Within r²SCAN+rVV10 with HSE06 band edges, P63/mmc Re(0001) on P3121 AlAsO4(0001) (remark: this method failed a lab check: a barrier's change between two metals on one substrate) is found to have a φ$_{Bn}$ of 1.28 eV and a φ$_{Bp}$ of 4.95 eV.

a Hf$_3$Al$_3$C$_5$ (0001)/cubic CdSe (110) Schottky contact was studied in r²SCAN+rVV10 with HSE06 band edges (remark: this method failed a lab check: a barrier's change between two metals on one substrate), where its φ$_{Bn}$ equals -0.127 eV and its φ$_{Bp}$ equals 1.52 eV.

the Ge (110)–Mo$_5$Si$_3$ interface was studied in r²SCAN with HSE06 band edges, where its φ$_{Bn}$ equals 0.541 eV and its φ$_{Bp}$ equals 0.112 eV.

Within r²SCAN+rVV10 with HSE06 band edges, a NiSi$_2$ (110)/Ba$_2$SnO$_4$ (001) Schottky contact (remark: this method failed a lab check: a barrier's change between two metals on one substrate) is found to have a φ$_{Bn}$ of 1.44 eV and a φ$_{Bp}$ of 2.98 eV.

ML arsenene supported on Zn (10$\bar{1}$0) was studied in r²SCAN+rVV10 with HSE06 band edges (remark: this method failed a lab check: a barrier's change between two contacts, against spectra), where its φ$_{Bn}$ equals 0.767 eV and its φ$_{Bp}$ equals 1.34 eV.

Within r²SCAN+rVV10 with HSE06 band edges, monolayer WS2 on Td-MoTe2 (remark: this method failed a lab check: a barrier's change between two contacts, against spectra) is found to have a φ$_{Bn}$ of 0.961 eV and a φ$_{Bp}$ of 1.11 eV.

the ErMg(110) [Pm-3m]/Cu2ZnGeS4(103) [I-42m] contact, lattice match 3 was studied in r²SCAN+rVV10 with HSE06 band edges (remark: this method failed a lab check: a barrier's change between two metals on one substrate; 4f levels left out), where its φ$_{Bn}$ equals 0.741 eV and its φ$_{Bp}$ equals 0.920 eV.

a Ti$_3$O (0001)/GaSb (111)A Schottky contact was studied in r²SCAN+rVV10 with HSE06 band edges (remark: this method failed a lab check: a barrier's change between two metals on one substrate), where its φ$_{Bn}$ equals 0.370 eV and its φ$_{Bp}$ equals 0.244 eV.

a Cu (111)/cubic ZnS (110) Schottky contact, coincidence cell 3 was studied in r²SCAN+rVV10 with HSE06 band edges (remark: this method failed a lab check: a barrier's change between two metals on one substrate), where its φ$_{Bn}$ equals 1.38 eV and its φ$_{Bp}$ equals 2.02 eV. Experimentally, Cu on ZnS has a Schottky barrier for electrons of 1.75 eV (300 K).

an IrO$_2$ (110)/PbClF (001) Schottky contact was studied in r²SCAN+rVV10 with HSE06 band edges (remark: this method failed a lab check: a barrier's change between two metals on one substrate), where its φ$_{Bn}$ equals 1.83 eV and its φ$_{Bp}$ equals 2.46 eV.

a PdSb$_2$ (111)/RbTmO$_2$ (0001) Schottky contact was studied in r²SCAN+rVV10 with HSE06 band edges (remark: this method failed a lab check: a barrier's change between two metals on one substrate; 4f levels left out), where its φ$_{Bn}$ equals 4.37 eV and its φ$_{Bp}$ equals 0.743 eV.

Within r²SCAN+rVV10 with HSE06 band edges, a Ta$_2$Si (101)/MgWO$_4$ (010) Schottky contact (remark: this method failed a lab check: a barrier's change between two metals on one substrate) is found to have a φ$_{Bn}$ of 0.359 eV and a φ$_{Bp}$ of 4.45 eV.

P21/c MoO2(100) on R-3m LiCoO2(0001), fit 2 was studied in r²SCAN+rVV10 with HSE06 band edges (remark: this method failed a lab check: a barrier's change between two metals on one substrate), where its φ$_{Bn}$ equals 2.51 eV and its φ$_{Bp}$ equals 1.74 eV.

Within r²SCAN+rVV10 with HSE06 band edges, Ag (111) on a ZrO$_2$ ($\bar{1}$11) (baddeleyite structure) substrate is found to have a φ$_{Bn}$ of 1.44 eV.

a δ-NbN (100)/NaScO$_2$ (10$\bar{1}$4) Schottky contact, coincidence cell 2 was studied in r²SCAN+rVV10 with HSE06 band edges (remark: this method failed a lab check: a barrier's change between two metals on one substrate), where its φ$_{Bn}$ equals 2.09 eV and its φ$_{Bp}$ equals 3.70 eV.

Within r²SCAN+rVV10 with HSE06 band edges, a TiAl (001)/BaSe (100) Schottky contact, coincidence cell 2 (remark: this method failed a lab check: a barrier's change between two metals on one substrate) is found to have a φ$_{Bn}$ of 0.00849 eV and a φ$_{Bp}$ of 2.66 eV.